At the r2SCAN+rVV10 level, the reaction Hf(NEtMe)4 → Hf(NEtMe)3* + NEtMe* (dissociative adsorption) on clean TiN(100) (1.16 nm² cell) (remark: crowded by its periodic images) shows a Hf-N distance at the transition state (a bond that the reaction breaks) of 3.50 Å and a lower bound on the transition state's imaginary frequency of 145 cm-1.

At the r2SCAN+rVV10 level, the reaction HfCp(NMe2)3 → Hf(C5H5)(NMe2)2* + NMe2* (HfCp(NMe2)3 = (cyclopentadienyl)tris(dimethylamido)hafnium) on clean TiSi₂(001) with the C54 structure (1.57 nm² cell) (remark: other bonds change too; the slab has a lower form) shows a Hf-N distance at the transition state (a bond that the reaction breaks) of 3.75 Å, a lower bound on the transition state's imaginary frequency of 164 cm-1 and a zero-point correction to the transition-state energy (relative to the separated reactants) of 0.07 eV.

At the r2SCAN+rVV10 level, the reaction Hf(NMe2)4 → Hf(NMe2)3* + NMe2* (dissociative adsorption) on clean AlN(101̄0) (0.93 nm² cell) (remark: crowded by its periodic images; the saddle covers only a later part of the step) shows a Hf-N distance at the transition state (a bond that the reaction forms) of 2.21 Å, a N-Al distance at the transition state (a bond that the reaction forms) of 1.92 Å, a Hf-N distance at the transition state (a bond that the reaction breaks) of 3.67 Å and a lower bound on the transition state's imaginary frequency of 131 cm-1.